Calculated properties

At the PBEsol level, the band of the skeletal bend at SiH2 bonded to N and O (mixed with the skeletal bend at C bonded to three C and N; rock of CH3 bonded to C; one mode per cell) at the reacting site before the step O-SiH2(NHtBu)* + H2O → O-SiH2(OH)* + tBuNH2 (earlier: SiH2(NHtBu)2 binds at O-H and loses NHtBu as tBuNH2) on InGaZnO₄ (amorphous, surface OH: 6.9 nm⁻²) (A_cell = 1.2 nm²) (remark: not checked against measurements; one small patch, and a learned potential made the glass) shows an infrared intensity I_⊥ (per cell, field perpendicular to the surface plane) of 0.8 km/mol.
According to PBEsol, the band of the umbrella of CH3 bonded to O (2 modes per cell) at the reacting site after the step O-H* + O-Hf(OMe)3* → (O)2Hf(OMe)2* + MeOH (earlier: Hf(OMe)4 monomer binds at O-H and loses OMe as MeOH) on SiO₂ (amorphous, surface OH: 4.1 nm⁻²) (A_cell = 1.5 nm²) (remark: not checked against measurements; one small patch, and a learned potential made the glass; the product may have lower forms; rough, from few k-points) has a total in-plane IR intensity per cell (both components added) of 7.8 km/mol.
At the r2SCAN+rVV10 level, the band of the bend of OH bonded to two Al and Ru (the 2nd highest in wavenumber of 3 such; one mode per cell) at the reacting site after the step O-H* + Ru(EtCp)2 → O-Ru(EtCp)* + EtCpH on (0001)-oriented α-Al₂O₃ with a hydroxylated surface (15.3 bridging OH sites/nm²) (A_cell = 1.4 nm²) (remark: not checked against measurements; the product may have lower forms) shows an infrared intensity I_⊥ (per cell, field perpendicular to the surface plane) of 26 km/mol.
According to rev-vdW-DF2, the band of the skeletal bend at C bonded to three C and Ru (mixed with the skeletal bend at Ru bonded to five C and two Si; the lower in wavenumber of 2 such; one mode per cell) at the reacting site after the step Si-H* + Ru(EtCp)(dmpd) → Si-Ru(EtCp)* + Hdmpd (dmpd = 2,4-dimethylpentadienyl) on hydrogen-terminated silicon (100)-(2×1) with one hydrogen atom at each end of every dimer (A_cell = 1.2 nm²) (remark: not checked against measurements; the product may have lower forms) has an infrared intensity I_⊥ (per cell, field perpendicular to the surface plane) of 0.0 km/mol.
According to PBEsol, the band of the bend of OH bonded to three La (the highest in wavenumber of 4 such; one mode per cell) at the reacting site after the step O-H* + O-HfCl3* → (O)2HfCl2* + HCl (earlier: HfCl4 binds at O-H and loses Cl as HCl) on hydroxylated hexagonal La₂O₃(0001) at a coverage of 10.0 OH per nm² (A_cell = 1.2 nm²) (remark: not checked against measurements; one of several forms of this termination; the product may have lower forms; rough, from few k-points) has a total in-plane IR intensity per cell (both components added) of 340 km/mol.
According to rev-vdW-DF2, the band of the N-H stretch of NH bonded to two Si (2 modes per cell) at the reacting site after the step N-H* + HfCl4 → N-HfCl3* + HCl on β-phase Si₃N₄ (101̄0) surface with areal densities of 4.5 NH₂/nm² and 4.5 NH/nm² (A_cell = 1.3 nm²) (remark: not checked against measurements; the product may have lower forms) has an infrared intensity I_⊥ (per cell, field perpendicular to the surface plane) of 6.2 km/mol.
At the PBEsol level, the band of the symmetric Si-C stretch of CH3 bonded to Si (one mode per cell) at the reacting site after the step S-H* + SiMe3(NMe2) → S-SiMe3* + HNMe2 on Ge(100)-(2×1):H,SH (one of each per dimer, SH at the same end of every dimer in a row) (A_cell = 1.3 nm²) (remark: not checked against measurements; the product may have lower forms; rough, from few k-points) shows a total in-plane IR intensity per cell (both components added) of 5.5 km/mol.
At the PBEsol level, the band of the symmetric C-H stretch of CH2 bonded to C and three Mo (one mode per cell) at the reacting site before the step Et* → CH2=CH2* + H* (earlier: Et is adsorbed alone) on pristine Mo(110) slab (A_cell = 1.1 nm²) (remark: not checked against measurements) shows an infrared intensity I_⊥ (per cell, field perpendicular to the surface plane) of 0.4 km/mol.
At the PBEsol level, the band of the rock of CH3 bonded to In (the higher in wavenumber of 2 such; 2 modes per cell) at the reacting site after the step O-H* + InMe3 → O-InMe2* + CH4 on hydroxylated monoclinic HfO₂(1̄11) with terminal and bridging OH densities of 2.3 and 2.3 nm⁻² respectively (A_cell = 1.3 nm²) (remark: not checked against measurements; another conformer than in r2SCAN+rVV10; noisy force constants; the product may have lower forms; rough, from few k-points) shows a total in-plane IR intensity per cell (both components added) of 65 km/mol.
According to r2SCAN+rVV10, the band of the Ru-O stretch of O bonded to three Ru and Ti (the lower in wavenumber of 2 such; 2 modes per cell) at the reacting site after the step Ti(NMe2)4 → Ti(NMe2)3* + NMe2* on Ru(0001), with a quarter layer of O in hcp hollows (2×2) (1.0 nm² cell) (remark: not checked against measurements; the product may have lower forms) has an infrared intensity I_⊥ (per cell, field perpendicular to the surface plane) of 0.7 km/mol.
At the rev-vdW-DF2 level, the band of the rock of CH3 bonded to N (the 3rd highest in wavenumber of 3 such; one mode per cell) at the reacting site before the step SiMe3* → SiMe2* + Me* (earlier: SiMe3(NMe2) dissociates at its bond to NMe2) on pristine Ir(111) slab (A_cell = 1.0 nm²) (remark: not checked against measurements) shows an infrared intensity I_⊥ (per cell, field perpendicular to the surface plane) of 0.0 km/mol.
At the rev-vdW-DF2 level, the band of the antisymmetric N-C stretch of CH3 bonded to N (mixed with the rock of CH3 bonded to N; the lower in wavenumber of 2 such; one mode per cell) at the reacting site before the step SiMe3* → SiMe2* + Me* (earlier: SiMe3(NMe2) dissociates at its bond to NMe2) on pristine Al(111) slab (A_cell = 1.1 nm²) (remark: not checked against measurements) shows an infrared intensity I_⊥ (per cell, field perpendicular to the surface plane) of 0.0 km/mol.